Al$_{2}$Ga$_{2}$NPAs$_{2}$ (C2)
functional: GFN1-xTB (tight binding)
transverse sound velocity v$_{t}$ of the polycrystalline aggregate: 2.921 km s⁻¹
Θ$_{D}$ (elastic): 360.7 K